1. Si$_{3}$N$_{4}$/Al$_{0.25}$Ga$_{0.75}$N structure with polar interfaces, Ga atom (bonded to 3 N at 1.99 to 2.03 Å and 1 Si at 2.53 Å; 0.0 Å from the defect's centre; 0.5 Å into the Al0.25Ga0.75N from the interface at the metal face (0001) of Al0.25Ga0.75N) at a Ga dangling bond (backed by three N) (charge -1; 0.5 Å into the Al0.25Ga0.75N from the interface at the metal face (0001) of Al0.25Ga0.75N) in a stack: r2SCAN ΔSCF on HSE06 geometries (remark: atoms' shifts narrowly missed their lab check; one small model of the interface; the defect has rebonded away from its first site) Ga 2p core-level shift relative to the mean binding energy inside defect-free Al$_{0.25}$Ga$_{0.75}$N -0.53 eV
2. diamond cubic Si (Fd-3m), Ga on Si's site next to Pt on Si's site, charge -1, atom: Ga with 3 Si at 2.39 to 2.41 Å and 1 Pt at 2.49 Å, part of the defect: r2SCAN ΔSCF (remark: such values missed their lab check, which had only other elements; the ground state's spin is unsure; one k-point can split like atoms by about 0.3 eV; less sure, as charge may have moved towards the hole) Ga 2p BE shift referenced to the gallium-on-silicon defect with charge -1 0.35 eV, core-hole screening contribution to the Ga 2p binding-energy shift with respect to substitutional Ga_Si with charge -1 0.06 eV
3. amorphous In-Ga-Zn oxide (In:Ga:Zn = 3:2:1), Ga atom (neighbours O at 1.85, 1.89, 1.97 and 2.18 Å; H at 1.67 Å; nearest metal In at 3.05 Å; 1.67 Å from the defect) at an O vacancy holding one H (charge +1; as H on metal; the missing O was bonded to 1 In, 1 Ga and 1 Zn; nearest metals Ga at 1.7 Å, In at 2.0 Å, Zn at 3.2 Å, Ga at 3.2 Å and In at 3.7 Å): HSE06 ΔSCF on r2SCAN geometries (remark: not checked against measurements; a learned potential made the glass; includes a lasting rearrangement of the glass; without the cell's charged background, about 0.2 eV higher per unit of positive charge) Ga 2p core-level binding energy shift relative to the Ga average in the defect-free film 0.33 eV
4. a-InGaZnO (In:Ga:Zn = 1:2:1), Ga atom (neighbours O at 1.80, 1.88, 1.89 and 1.92 Å; nearest metal Ga at 3.04 Å), defect-free, quenched sample 5: r2SCAN ΔSCF (remark: not checked against measurements; a learned potential made the glass) Ga 2p core-level binding energy shift relative to the Ga average in the defect-free film 0.53 eV
5. beta-gallium sesquioxide, F$_\text{O}$–Ge$_\text{Ga}$ center, charge 0, on the O site with 3 Ga at 1.84 to 1.94 Å and the Ga site with 4 O at 1.84 to 1.87 Å, atom: Ga with 1 F at 1.84 Å and 5 O at 1.87 to 2.21 Å, 1.8 Å from the defect: HSE06 ΔSCF on r2SCAN geometries (remark: such values missed their lab check, which had only other elements) ΔE$_{B}$(Ga 2p) relative to the same site in the perfect lattice 0.19 eV, Ga 2p XPS chemical shift vs. the mean of all gallium sites in the defect-free crystal 0.15 eV
6. a-InGaZnO (In:Ga:Zn = 5:1:3), Ga atom (neighbours O at 1.79, 1.87, 1.87 and 1.94 Å; nearest metal Ga at 3.05 Å), defect-free, quenched sample 5: HSE06 ΔSCF on r2SCAN geometries (remark: not checked against measurements; a learned potential made the glass) Ga 2p core-level binding energy shift relative to the Ga average in the defect-free film 0.14 eV
7. amorphous GaZnO_x (Ga/Zn = 2/1), Ga atom (neighbours O at 1.84, 1.85 and 1.97 Å; H at 1.56 Å; nearest metal Zn at 3.06 Å; 1.56 Å from the defect) at interstitial H (charge -1; as H on metal; nearest metals Ga at 1.6 Å, Ga at 2.0 Å, Ga at 2.5 Å, Ga at 3.1 Å and Zn at 3.4 Å): LAK ΔSCF on r2SCAN geometries (remark: not checked against measurements; a learned potential made the glass; usually not the lowest form at this charge; without the cell's charged background, about 0.2 eV higher per unit of positive charge) Ga 2p core-level binding energy shift relative to the Ga average in the defect-free film 0.27 eV
8. Al$_{2}$O$_{3}$-on-Al$_{0.25}$Ga$_{0.75}$N heterostructure with (0001) substrate orientation, Ga atom (bonded to 3 N at 1.87 to 1.88 Å; 2.4 Å from the defect's centre; 3.3 Å into the Al0.25Ga0.75N from the interface at the Ga face (0001) of Al0.25Ga0.75N) at an N vacancy (charge +3; 4.0 Å into the Al0.25Ga0.75N from the interface at the Ga face (0001) of Al0.25Ga0.75N) in a stack: PBEsol ΔSCF on HSE06 geometries (remark: atoms' shifts narrowly missed their lab check; one small model of the interface; the glass has partly ordered) Ga 2p core-level shift relative to the mean binding energy inside defect-free Al$_{0.25}$Ga$_{0.75}$N 1.85 eV, Ga 2p initial-state shift with respect to the average binding energy in the interior of the Al$_{0.25}$Ga$_{0.75}$N without the defect 2.08 eV, final-state shift ΔE$_{fin}$(Ga 2p) relative to the defect-free Al$_{0.25}$Ga$_{0.75}$N interior mean -0.23 eV